Simulation summary

monoclinic RbKWO4 (C2/m, #12) (gap: HSE06, wavelength: 589, thickness: 500) was studied in r2SCAN, where its calculated Kane energy EP of the lowest direct interband transition equals 0.00 eV.

Within r2SCAN+rVV10, BaSrTa2O7 (Immm) is found to have a pressure dependence of the mean index of refraction d⟨n⟩/dP of 2.07 10⁻³ per GPa, a max. stress optical coefficient (SOC) of 5.7 per TPa, a maximum acousto-optical figure of merit n⁶p²/(ρv³) for longitudinal sound waves of 1.02 10⁻¹⁵ s³/kg and a highest value of the Brillouin figure n⁷p²/(ρv) of 75.1 10⁻⁹ m² s/kg.

Within r2SCAN+rVV10, orthorhombic ZrSCl (Pmmn, #59) is found to have a formation enthalpy of -2.00 eV/atom.

triclinic SrGa2SbH2 (P1, #1) (NM calculation) was studied in r2SCAN, where its volume per atom equals 20.9 Å^3/atom.